Calculated properties

* CH3CCCCH2 adsorbed on the Al/Rh-terminated RhAl(110) surface: rev-vdW-DF2 (remark: this method missed its lab check) formation energy w.r.t. CH4(g) + H2(g) 5.83 eV
* amorphous HfO2 on amorphous SiO2, O atom (bonded to 4 Hf at 2.15 to 2.33 Å; 2.2 Å into the amorphous HfO2 from the interface) in a stack: DFT-HSE06 (remark: one small model of the interface) ground-state intrinsic atomic orbital (IAO) charge on the oxygen atom -0.82 e
* scission of surface-bound Pt(CH3)(CO) into surface-bound Pt(CH3) and CO on Pt(111): r2SCAN+rVV10//rev-vdW-DF2 (remark: this method puts whole depositions too far uphill) reaction energy with each species adsorbed separately -0.04 eV
* alpha-Al2O3, N_O-V_O complex, lowest-energy structure taken separately for each charge: DFT-HSE06 (remark: not checked against measurements) V_rel (q = +1, EF = VBM) 4.8 Å3, ΔV_rel (q = +1, EF = EC) 13.0 Å3, slope of defect formation energy vs. (001) biaxial tensile strain, charge state +1, Fermi level at VBM -25 meV/%, dE_f/dε for uniaxial stress ∥ [100] (ε > 0 in tension, q = +1, EF = E_VBM, min. over orientations) -47 meV/%, formation energy change per unit tensile strain under [100] uniaxial stress, highest value over orientations, q = +1, EF at the valence band maximum 16 meV/%
* Cu(111) (clean surface), ordered monolayer of the carboxylic acid C9H18O2 (R-COOH → RCOO* + ½ H2, R = octyl), Γ = 4.55 molecules nm⁻², 1/cell: r2SCAN+rVV10 on rev-vdW-DF2 geometries (remark: this kind of calculation missed its lab check; such changes were mostly too negative) work function shift ΔΦ on coating -1.11 eV
* gas-phase dissociative ionization e⁻ + MoCl4(OEt) → MoCl3(OEt)⁺ + Cl + 2 e⁻: r2SCAN-D4//ωB97X-D3(BJ) (remark: not checked against measurements) thermochemical threshold at 0 K 10.35 eV
* O interstitial in amorphous InGaZnO4 (cooling rate 270 K/ps), at a site where it rests at charge 0 as a peroxide ion, with O bonded to Ga at 1.90 Å, Ga at 2.04 Å, and O bonded to In at 2.31 Å, Zn at 2.31 Å, In at 2.63 Å: HSE06 (relaxed in HSE06) (remark: a learned potential made the glass; not checked against measurements, and a related check on crystals missed; one site in one model) Ec − ε(0/−) 0.55 eV, Ec − ε(−/2−) 1.41 eV, ε(0/2−) − Ev 1.52 eV, ε(0/−) − Ev 1.95 eV, ε(−/2−) − Ev 1.10 eV
* AlH2(CH3CH(CH3)O) adsorbed on Al-terminated γ-TiAl(110): r2SCAN+rVV10//rev-vdW-DF2 (remark: the same calculation in rev-vdW-DF2 missed its lab check on binding energies; some starts fell apart, so it may be short-lived; the slab's lower magnetic state isn't used) ΔG of adsorption at 200 °C and a pressure of 10 Pa, harmonic adsorbate model -1.24 eV, ΔG of adsorption at 300 °C and a pressure of 10 Pa, harmonic adsorbate model -0.96 eV, ΔG of adsorption at 400 °C and a pressure of 10 Pa, harmonic adsorbate model -0.67 eV
* the aqueous cleavage of the Si-O bond of Si(OH)3-OH by acetic acid, 3 further explicit waters, etchant at 1 mol/L, associative path: ωB97M-V/C-PCM//B3LYP-D4 (remark: this method missed its lab check) ΔG of the reactant complex vs. separated reactants (25 °C) 15.6 kJ mol⁻¹, ΔG_TS1 referenced to the separate reactants (Si–O bond making and H transfer, T = 25 °C) 68.1 kJ mol⁻¹, relative free energy ΔG of the adduct IM1 at 25 °C (separated reactants taken as zero) 52.8 kJ mol⁻¹, Gibbs energy ΔG of the 2nd intermediate (addition complex) relative to the infinitely separated reactants at 25 °C 52.5 kJ mol⁻¹, Gibbs free energy of TS2 (Si–O bond cleavage) relative to the separated reactants at 25 °C 63.6 kJ mol⁻¹, ΔG(separated reactants → product complex) at 25 °C 28.2 kJ mol⁻¹
* trigonal Ni2Al3 (P-3m1), random substitution of aluminum by nickel, defect-to-lattice-site ratio 12.0:100, corresponding to 20% of the aluminum positions: r2SCAN on PBEsol geometries DOS at EF 0.52 states/(eV atom)
* amorphous In-Ga-Zn oxide (In:Ga:Zn = 1:2:1), 12 O atoms (those within 4 Å of the defect) at interstitial H (charge -1; as H on metal; nearest metals Zn at 1.7 Å, Ga at 1.9 Å, Ga at 2.5 Å, Ga at 2.8 Å and Zn at 3.1 Å): DFT-r2SCAN (remark: not checked against measurements; a learned potential made the glass; usually not the lowest form at this charge; includes a lasting rearrangement of the glass; without the cell's charged background, about 0.2 eV higher per unit of positive charge) initial-state contribution to the mean oxygen 1s binding-energy shift from the same atoms in the absence of the defect -0.15 eV
* bare (0001) face of ruthenium, reaction [C4H9S]* + Hf(OiPr)4 → OiPr* + [C4H9S]Hf(OiPr)3 (Hf(OiPr)4 = tetraisopropoxohafnium) at a full inhibitor layer of butanethiol (bound by BuSH → C4H9S* + ½ H2; 5.7 per nm²), less one molecule per cell,, supercell area 1.57 nm², p_gas = 10 Pa: transition-state theory on r2SCAN+rVV10 (remark: not checked against measurements; a structure isn't fully relaxed; from a constrained structure, not a true saddle; with estimated vibrations) log10 of the prefactor of the reaction from the adsorbed state in s⁻¹ at 250 °C 11.4, log10 of the forward rate constant from the adsorbed state (s⁻¹) at 250 °C -37.7
* Mo(PF3)6/CH3OH thermal ALD process for Mo on Mo(110), doses: 10 Pa for 2 s then 100 Pa for 10 s, with 5 s purges: a mean-field microkinetic model on optB88-vdW//rev-vdW-DF2 (worse than guessing on published processes) (remark: this model missed its lab check; saturation is unsure, as dense layers rebuild the surface; no growth of Mo, with solid C favoured; that may be false, as this functional puts deposition too far uphill) net Mo GPC at 200 °C 0.00 atoms/nm², net Mo GPC at 300 °C 0.00 atoms/nm², net Mo GPC at 400 °C 0.00 atoms/nm²
* 3C-SiC, point defect Zn_C, defect charge +1, spin moment 3 μB, concentration 1·10²⁰ cm⁻³, RTA solution at T = 300 K, neglecting scattering by free electrons and holes: HSE06 (partly with r2SCAN force constants) + T-matrix and Boltzmann transport (remark: the same calculation in r2SCAN missed its lab check on dopants that give free carriers; the defect's scattering is probably a little low; leaves out scattering by the defect's spin or reorientation; may not be converged in the phonon mesh; from a small supercell, whose images affect the defect strongly) frequency below which phonons contribute 50% of κL 2.1 THz, phonon MFP at 50% thermal conductivity accumulation 2300 nm
* Rh_5/TiN(100) (clean surface), most stable configuration found, no reaction with the surface: DFT-PBEsol (remark: the same calculation in r2SCAN+rVV10 missed its lab check) Eb/n relative to isolated adatoms (positive = attractive) 0.87 eV, adatom detachment energy (one atom, final state an isolated adatom) 1.78 eV, ΔE per atom relative to bulk metal 1.28 eV, cohesive energy per atom of the adsorbed cluster, including its bonding to the surface, vs. free atoms (positive = bound) 5.39 eV, ΔE of fission into supported clusters of size 3 and 2 1.98 eV
* GaAs, point defect Si_i: r2SCAN with HSE06 band edges (remark: a lower state may be missing; the guest may have taken a host atom's site) minimum stable charge q_min 0.00 e
* cubic W (Im-3m), point defect Ni_W: optB86b-vdW on r2SCAN geometries (remark: not checked against measurements) heat of solution of Ni from bulk nickel 1.05 eV
* amorphous SiO2 film surface with an areal OH density of 4.1/nm², reaction O-H* + HfCl4 → O-HfCl3* + HCl at a full inhibitor layer of benzotriazole (bound by benzotriazole + OH* → C6H4N3* + H2O; 2.1 per nm²), less one molecule per cell,, supercell area 1.45 nm², p_gas = 10 Pa: transition-state theory on ωB97M-V//r2SCAN+rVV10 (remark: not checked against measurements; one patch of a glass that a learned potential made; the reference layer relaxed to a lower form; the slab has a lower form; with estimated vibrations) log10(r_net / s⁻¹) per site at 150 °C, competing reactions neglected -2.0, log10(r_net / s⁻¹) per site at 250 °C, competing reactions neglected 0.9, log10(r_net / s⁻¹) per site at 350 °C, competing reactions neglected 2.2
* first transition state in the aqueous cleavage of the Si-O bond of Si(OH)3-OSn(OH)3 (a cluster model of a silicate of Sn) by HF with H3O⁺, 3 further explicit waters, etchant at 1 mol/L, its parts already together, associative path; at this point: Si-F forms and H transfer: ωB97M-V/SMD//B3LYP-D4 Wiberg index of the scissile Si–O bond to the leaving group 0.74, IAO partial charge of the central Si 1.89 e, IAO-derived partial atomic charge on the O being displaced -1.03 e, Wiberg bond index of the forming Si–F bond 0.28
* organosilicate glass (SiCOH) with CH2 as a quarter of its bridges (modelled as Si32C16O48H32), reaction Si-C + H2 → Si-H + H-C of one molecule with one Si-C bond, at one 1.88 Å bond picked as typical, with the attacked Si bonded to 2 O and 2 C, and the leaving C to 2 H and 2 Si at angles of 107°, 108° and 118° to the bond: transition-state theory on r2SCAN+rVV10 (remark: not checked against measurements; the glass is a bond-switching model; other bonds change too; no tunnelling or back reaction) base-10 logarithm of the ZPE-inclusive rate prefactor in s⁻¹ at 25 °C 9.4, log10 of the reaction rate constant k in s⁻¹ at 400 °C, starting from the molecular precursor state beside the bond -13.2, lg r at 400 °C (reaction frequency r per bond in s⁻¹, gas uptake equilibrated at 1 bar) -15.8, base-10 logarithm of the ZPE-inclusive rate prefactor in s⁻¹ at 400 °C 9.5, log10 of the reaction rate constant k in s⁻¹ at 900 °C, starting from the molecular precursor state beside the bond -3.7, lg r at 900 °C (reaction frequency r per bond in s⁻¹, gas uptake equilibrated at 1 bar) -6.3
* aqueous-phase conversion of [CrO3(OH)]⁻ to [CrO4]²⁻ with release of H⁺: PBE0-D3(BJ)/SMD//B3LYP-D4 with no outer waters and a literature proton hydration energy (remark: the same calculation in ωB97M-V/SMD missed its lab check; the method's mean absolute error on like measurements is 4.1 log units) negative base-10 logarithm of the acid dissociation constant at 25 °C 11.6
* loss of the CH3CH(CH2)CH3 ligand from Al(CH3CH(CH2)CH3)Cl2* to form AlCl2* and CH3CH(CH2)CH3* on the Al-terminated (110) surface of Al3Ta: harmonic transition-state theory on optB88-vdW//rev-vdW-DF2 (remark: the same calculation in rev-vdW-DF2 missed its lab check on barriers) log10(k1/s⁻¹), forward step, T = 200 °C 6.6, log10(k1/s⁻¹), forward step, T = 300 °C 7.7, log10(k1/s⁻¹), forward step, T = 400 °C 8.4, 300 °C reverse rate constant per site at unit coverages, log10(k/s⁻¹) 12.2, common logarithm of the reaction probability per molecule striking the surface from the gas at 300 °C 0.0
* InN, point defect C_i, using elemental reference phases for the atomic chemical potentials: rev-vdW-DF2 with HSE06 band edges (remark: an unsure finite-size correction; a lower state may be missing; not checked against measurements) midgap formation energy 0.88 eV, lowest-formation-energy charge state at midgap 4 e
* Cu substituting for Si at the Σ5 (210)[001] symmetric tilt grain boundary in diamond-cubic Si, q = 0, 1 solute atom per 0.99 nm²: DFT-PBEsol (remark: not checked against measurements) segregation energy at the most stable site, relative to a substitutional site in bulk Si (negative = favorable segregation) -0.72 eV
* 2 H added to a Ga vacancy near the interface of a-HfO2 deposited on a-InGa3Zn2O8, 3.0 Å deep in a-InGa3Zn2O8, measured from interface 1: HISS (remark: one site in one model; includes a wider rearrangement of the stack; not checked against measurements) energy required to remove 2 H as free atoms, with the charge staying at 0 7.34 eV, energy required to remove 2 H as free atoms, with the charge staying at -1 8.96 eV, binding energy against dissociation into 2 free H atoms (positive = bound), at EF = EC of amorphous InGa3Zn2O8 6.51 eV
* wurtzite AlN with 8.33% Mg and 8.33% Hf on the cation sublattice, (0001)-oriented film at +1% biaxial strain, single Al40Mg4Hf4N48 special quasirandom structure, monodomain: DFT-PBEsol (remark: the same calculation in r2SCAN+rVV10 missed its lab check) effective piezoelectric coefficient d33,f of a clamped film along the film normal 9.06 pm/V
* gas-phase EI fragmentation pathway SiClI + e⁻ → SiCl + I⁺ + 2e⁻: ωB97M-V//ωB97X-D3(BJ) (remark: not checked against measurements) thermochemical threshold at 0 K 13.24 eV
* extra Mo atom at an in-layer interstitial site of free-standing ML 2H-MoS2 at 2% tensile biaxial strain: DFT-HSE06 (remark: such sites, shapes and spins missed their lab check) N_↑ − N_↓ (q = +1) 1 μB, N_↑ − N_↓ (q = 0) 0.0 μB, N_↑ − N_↓ (q = -1) 1 μB
* reaction MnF4(g) + e⁻ → MnF3⁺(g) + F⁻(g) + e⁻: PBE0-D3(BJ)//ωB97X-D3(BJ) (remark: not checked against measurements) thermochemical threshold at 0 K 10.78 eV
* amorphous Si3N4 surface with 4.3 NH2 nm⁻² and 4.3 NH nm⁻², (benzene)(1,3-cyclohexadiene)ruthenium adsorbed on a full inhibitor layer of acetylacetone (enol) (bound by Hacac + NH2* → C5H7O2* + NH3; 3.4 per nm²), 1.16 nm² surface unit cell: transition-state theory on optB88-vdW//r2SCAN+rVV10 (remark: not checked against measurements; one patch of a glass that a learned potential made; the slab has a lower form; with estimated vibrations) log10(k_des/s⁻¹) for molecular desorption at 150 °C 10.2, log10(k_des/s⁻¹) for molecular desorption at 250 °C 11.7, log10(k_des/s⁻¹) for molecular desorption at 350 °C 12.7
* wurtzite GaN with Mg on 25% of the cation sites and Ti on 25% of the cation sites, stress-free, one quasi-random Ga24Mg12Ti12N48 cell, uniform polarization reversal through the layered hexagonal structure: DFT-r2SCAN (remark: the same calculation in r2SCAN+rVV10 missed its lab check; real films switch at far lower fields) intrinsic Ec from the steepest slope of the path (forward) 18.4 MV/cm, intrinsic coercive field for backward switching, from the steepest slope of the energy path 16.6 MV/cm
* amorphous oxide with a metal composition of In:Ga:Zn = 2:1:1, O atom (bonded to 1 In, 1 Ga and 1 Zn; 3.36 Å from the defect) at an O vacancy holding one H (charge -1; as H on metal; the missing O was bonded to 2 In and 2 Zn; nearest metals Zn at 1.5 Å, Zn at 2.1 Å, In at 2.5 Å, In at 2.5 Å and In at 2.9 Å): DFT-r2SCAN (remark: not checked against measurements; a learned potential made the glass; it may ionize in a larger cell; metals trap two of the electrons, and in HSE06 such forms are almost never as stable as charge +1; includes a lasting rearrangement of the glass; without the cell's charged background, about 0.2 eV higher per unit of positive charge; with the core hole its sign may differ) initial-state O 1s binding energy relative to the average for oxygen in the defect-free film -0.22 eV, defect-induced initial-state shift in the O 1s binding energy of the same atom -0.03 eV